Computed values

CoFeBi₂O₈ (Cmmm); LDA (remark: doubtful: the run may have ended in a false, metastable or unconverged electronic or spin state); DOS within ~0.4 eV of EF 0.539 states/eV per atom; degree of spin polarisation around EF -53.15 %; max. atomic spin moment ms 1.960 μ_B
SnSi₇C₂Ge₆ (R3m); r²SCAN; unit-cell parameter a 3.785 Å; lattice parameter c 74.36 Å; D_calc 4.186 g/cm3; mean nearest-neighbor separation 2.225 Å; smallest first-neighbour distance of germanium 2.344 Å; distance from germanium to the furthest atom in its first coordination sphere 2.642 Å
MnPt7 (Cmmm), +1.5% biaxial strain in the (001) plane, other dimensions held; r²SCAN; DOS within ~0.2 eV of EF 1.042 states/eV per atom; degree of spin polarisation around EF 11.47 %; max. atomic spin moment ms 3.974 μ_B
YPtAlGe (Cmcm); GGA-PBEsol; DOS within ~0.2 eV of EF 0.505 states/eV per atom
antifluorite Mg2Ge (Fm-3m), -1% uniaxial strain along [001]; SevenNet-0 (machine-learned potential); strain energy per atom 0.388 meV atom⁻¹; uniaxial stress (tension positive) -0.564 GPa
ZrTi₃Te₈ (R-3m); rVV10; C44 4.75 GPa; Poisson's ratio (Hill) 0.323
Y₄InS₃ (I4/mmm); LDA; formation energy per atom -1.8 eV atom⁻¹
Fe₄IrPdGe₂ (P-4m2); GGA-PBEsol; atomic volume 13 Å^3/atom